amorphous InGaZnO4 (cooled at 270 K/ps), O atom (neighbours Ga at 1.89 Å (which has 4 O), In at 2.06 Å (5 O), In at 2.07 Å (5 O); 2.47 Å from the defect) at interstitial H (charge -1; as H on metal; nearest metals Ga at 1.8 Å, Zn at 1.8 Å, Zn at 2.0 Å, Ga at 2.7 Å and In at 3.5 Å) by r2SCAN ΔSCF (remark: not checked against measurements; a learned potential made the glass; usually not the lowest form at this charge; without the cell's charged background, about 0.2 eV higher per unit of positive charge) -> O 1s chemical shift in binding energy, referenced to the average of all O sites in the defect-free film -0.14 eV
low quartz (silicon(IV) oxide), complex of Si-site Al and O-site N, charge 0, spin 1, about C1 symmetry, nucleus: O with 1 Si at 1.58 Å and 1 Al at 1.70 Å, 2.78 Å from the atom with the most spin by r2SCAN on HSE06 geometries -> eQV_zz/h at the ¹⁷O nucleus -3.11 MHz, spin-up minus spin-down electron count in the atom's Voronoi cell 0.029 electrons